DFT results

compound; case; functional; remark; result
the reaction cyclo[CH(O)CHCHCHCH]* → CHCHCHCHCHO* on Rh(111); -; harmonic transition-state theory on r2SCAN+rVV10//rev-vdW-DF2; "the same calculation in rev-vdW-DF2 missed its lab check on barriers; the slab's lower magnetic state isn't used"; "log10 of the forward rate constant in s⁻¹ (200 °C) 6.4; log10 of the forward rate constant in s⁻¹ (300 °C) 7.6; log10 of the forward rate constant in s⁻¹ (400 °C) 8.4; log10 of the backward rate constant in s⁻¹ (300 °C) 2.4"
dissociation of adsorbed BCl into adsorbed B and Cl on Mo(321); -; harmonic transition-state theory on optB88-vdW//rev-vdW-DF2; the same calculation in rev-vdW-DF2 missed its lab check on barriers; "log10 of the forward rate constant in s⁻¹ (200 °C) 12.2; log10 of the forward rate constant in s⁻¹ (300 °C) 12.3; log10 of the forward rate constant in s⁻¹ (400 °C) 12.3; log10 of the backward rate constant in s⁻¹ (300 °C, per site at unit coverages) 5.4"
the reaction Ir(CH2CHCHCH2)* + O* → Ir(CH2CHCCH2)* + OH* on Ir(111); -; harmonic transition-state theory on rev-vdW-DF2; this method missed its lab check on barriers; "log10 of the forward rate constant in s⁻¹ (200 °C, per site at unit coverages) -3.5; log10 of the forward rate constant in s⁻¹ (300 °C, per site at unit coverages) -0.7; log10 of the forward rate constant in s⁻¹ (400 °C, per site at unit coverages) 1.3; log10 of the backward rate constant in s⁻¹ (300 °C, per site at unit coverages) 3.3"
reaction CH3C(CH2)C(CH2)(CH3)O* → dmbd* + O* on Ru(0001); dmbd: 2,3-dimethylbutadiene; harmonic transition-state theory on r2SCAN+rVV10//rev-vdW-DF2; the same calculation in rev-vdW-DF2 missed its lab check on barriers; "log10 of the forward rate constant in s⁻¹ (200 °C) 8.8; log10 of the forward rate constant in s⁻¹ (300 °C) 9.5; log10 of the forward rate constant in s⁻¹ (400 °C) 10.1; log10 of the backward rate constant in s⁻¹ (300 °C, per site at unit coverages) -3.9"
the reaction Mo(OH)* + H* → Mo* + H2O* on Si-terminated tetragonal MoSi2(112); -; harmonic transition-state theory on optB88-vdW//rev-vdW-DF2; "the same calculation in rev-vdW-DF2 missed its lab check on barriers; the saddle is only one stage's, and another may be higher; DFT didn't follow the whole path"; "log10 of the forward rate constant in s⁻¹ (200 °C, per site at unit coverages) -5.9; log10 of the forward rate constant in s⁻¹ (300 °C, per site at unit coverages) -2.7; log10 of the forward rate constant in s⁻¹ (400 °C, per site at unit coverages) -0.4; log10 of the backward rate constant in s⁻¹ (300 °C, per site at unit coverages) 12.9"
reaction Cu(hfac)* + H* → Cu* + Hhfac* on Cu(111); Hhfac: hexafluoroacetylacetone (enol), hfac: hexafluoroacetylacetonate; harmonic transition-state theory on optB88-vdW//rev-vdW-DF2; "the same calculation in rev-vdW-DF2 missed its lab check on barriers; the saddle has no imaginary mode on a rigid slab; the saddle is only one stage's, and another may be higher; DFT didn't follow the whole path"; "log10 of the forward rate constant in s⁻¹ (200 °C, per site at unit coverages) -0.9; log10 of the forward rate constant in s⁻¹ (300 °C, per site at unit coverages) 1.4; log10 of the forward rate constant in s⁻¹ (400 °C, per site at unit coverages) 3.0; log10 of the backward rate constant in s⁻¹ (300 °C, per site at unit coverages) 7.8"
the reaction cyclo[CH(SiCl2)CHCHCHCH]* → (Cp)* + SiCl2* on Si-terminated CoSi2(111); -; harmonic transition-state theory on r2SCAN+rVV10//rev-vdW-DF2; the same calculation in rev-vdW-DF2 missed its lab check on barriers; "log10 of the forward rate constant in s⁻¹ (200 °C) 9.5; log10 of the forward rate constant in s⁻¹ (300 °C) 10.3; log10 of the forward rate constant in s⁻¹ (400 °C) 10.8; log10 of the backward rate constant in s⁻¹ (300 °C, per site at unit coverages) 8.6"
the reaction chain-C6* → 2 CCC* on Si-terminated C54-TiSi2(111); chain-C6: a chain of bare carbon atoms; harmonic transition-state theory on optB88-vdW//rev-vdW-DF2; "the same calculation in rev-vdW-DF2 missed its lab check on barriers; the surface itself rearranges; a much lower path may exist"; "log10 of the forward rate constant in s⁻¹ (200 °C) -3.9; log10 of the forward rate constant in s⁻¹ (300 °C) -0.8; log10 of the forward rate constant in s⁻¹ (400 °C) 1.5; log10 of the backward rate constant in s⁻¹ (300 °C, per site at unit coverages) -1.6"
reaction Ta((CH3)3CN)(N(CH3)2)3* + H* → Ta((CH3)3CN)(N(CH3)2)2* + HN(CH3)2* on Si-terminated TaSi2(10-12); -; harmonic transition-state theory on rev-vdW-DF2; "this method missed its lab check on barriers; the saddle is only one stage's, and another may be higher; DFT didn't follow the whole path"; "log10 of the forward rate constant in s⁻¹ (200 °C, per site at unit coverages) 0.8; log10 of the forward rate constant in s⁻¹ (300 °C, per site at unit coverages) 3.1; log10 of the forward rate constant in s⁻¹ (400 °C, per site at unit coverages) 4.7; log10 of the backward rate constant in s⁻¹ (300 °C, per site at unit coverages) -6.7"
the reaction ScI* → Sc* + I* on Al/Sc-terminated Al3Sc(111); -; harmonic transition-state theory on r2SCAN+rVV10//rev-vdW-DF2; "the same calculation in rev-vdW-DF2 missed its lab check on barriers; no saddle was found on the path"; "log10 of the forward rate constant in s⁻¹ (200 °C) 2.5; log10 of the forward rate constant in s⁻¹ (300 °C) 4.5; log10 of the forward rate constant in s⁻¹ (400 °C) 5.8; log10 of the backward rate constant in s⁻¹ (300 °C, per site at unit coverages) 12.6"
the reaction Hacac* → acac* + H* on Al-terminated θ-CuAl2(001); Hacac: acetylacetone (enol), acac: acetylacetonate; harmonic transition-state theory on optB88-vdW//rev-vdW-DF2; the same calculation in rev-vdW-DF2 missed its lab check on barriers; "log10 of the forward rate constant in s⁻¹ (200 °C) 11.9; log10 of the forward rate constant in s⁻¹ (300 °C) 12.1; log10 of the forward rate constant in s⁻¹ (400 °C) 12.3; log10 of the reaction probability per collision from the gas (300 °C) 0.0"
cleavage of chain-like *C6 into 2 *CCC on the Si-terminated (10-12) facet of NbSi₂; chain-C6: a chain of bare carbon atoms; harmonic transition-state theory on RPBE//rev-vdW-DF2; the surface itself rearranges; "log10 of the forward rate constant in s⁻¹ (200 °C) -1.3; log10 of the forward rate constant in s⁻¹ (300 °C) 1.5; log10 of the forward rate constant in s⁻¹ (400 °C) 3.5; log10 of the backward rate constant in s⁻¹ (300 °C, per site at unit coverages) -3.7"
reaction of adsorbed HCl with adsorbed O to give adsorbed OH and adsorbed Cl on Si-terminated IrSi(011) (lattice constants b < a < c); -; harmonic transition-state theory on rev-vdW-DF2; this method missed its lab check on barriers; "log10 of the forward rate constant in s⁻¹ (200 °C, per site at unit coverages) 11.4; log10 of the forward rate constant in s⁻¹ (300 °C, per site at unit coverages) 11.7; log10 of the forward rate constant in s⁻¹ (400 °C, per site at unit coverages) 11.9; log10 of the backward rate constant in s⁻¹ (300 °C, per site at unit coverages) -8.3"